Computed values

Crystal & Space group & Method & Result \\
\hline
ordered Hf$_{0.5}$Ti$_{1.5}$Al & P$\bar{3}$m1 & DFT (r2SCAN) & unscreened free-electron (Drude) plasma energy 3.33 eV; lowest of the three principal unscreened plasma energies 3.03 eV; lowest-energy plasmon 16.65 eV; solar absorptance of an opaque sample 46 %; luminous transmittance of a 10 nm thick film 21 %; width of the photon-energy range with hyperbolic dispersion 0.00 eV \\
InPdPu & P6$_{3}$/mmc & DFT (r2SCAN) & average Bader volume of Pu 21.0 Å3; average Bader volume of Pd 21.9 Å3; average Bader volume of In 20.4 Å3 \\
AlMg$_{3}$La$_{4}$ & R$\bar{3}$m & DFT (r2SCAN) & spectral reflectance R(λ) at 450 nm 59 %; spectral reflectance R(λ) at 550 nm 60 %; spectral reflectance R(λ) at 633 nm 60 %; spectral reflectance R(λ) at 650 nm 60 % \\
A15 IrTi$_{3}$ & Pm$\bar{3}$n & DFT (r2SCAN) & closest Ti–Ti contact distance 2.50 Å; minimum titanium–iridium bond distance d$_{min}$ 2.80 Å \\
AgMg$_{2}$Ge & P4/mmm & DFT (r2SCAN) & electron occupation of the 4d subshell per silver atom 9.9; silver 4d band centre (filled states only, Fermi level at zero) -5.54 eV; electron occupation of the 4s subshell per germanium atom 1.8; germanium 4s band centre (filled states only, Fermi level at zero) -8.34 eV; electron occupation of the 4p subshell per germanium atom 3.6; germanium 4p band centre (filled states only, Fermi level at zero) -3.07 eV \\
Ni$_{12}$VTi$_{3}$ & P4/mmm & DFT (r2SCAN) & closest Ni–Ni contact distance 2.51 Å; minimum titanium–nickel bond distance d$_{min}$ 2.51 Å; minimum vanadium–nickel bond distance d$_{min}$ 2.51 Å \\
CaCoGe2 & Cmcm & DFT (r2SCAN) & average Bader charge of Ca 1.35 e; average Bader charge of Co -0.49 e; average Bader charge of Ge -0.43 e \\
TiPd2Zn2In & P-3m1 & DFT (r2SCAN) & calculated density 8.84 g/cm³ \\
Al$_{5}$AuS$_{8}$ & F$\bar{4}$3m & DFT (r2SCAN) & volume per atom 18.4 Å3/atom \\
Ga$_{10}$PtSr$_{3}$O$_{20}$ & C2/m & DFT (r2SCAN) & conduction-band density-of-states effective mass 0.36 m0; effective density of states in the conduction band at 300 K 5.5e+18 per cm³; energy separation to the next conduction band 0.40 eV; m$_{h}$* 3.1 m0; effective hole mass for density of states calculations 6.5 m0; valence band effective density of states N$_{v}$ at 300 K 4.2e+20 per cm³ \\
Ba5Bi2OSe & P4/mmm & hybrid DFT (HSE06) & calculated electronic band gap 1.01 eV \\
Ga$_{2}$AuBa$_{2}$ & C2/c & DFT (r2SCAN) & N_5d(E$_{F}$) of Ba in states/(eV·Ba atom) 0.51; N_5d(E$_{F}$) of Au in states/(eV·Au atom) 0.055; N_4s(E$_{F}$) of Ga in states/(eV·Ga atom) 0.023; N_4p(E$_{F}$) of Ga in states/(eV·Ga atom) 0.40 \\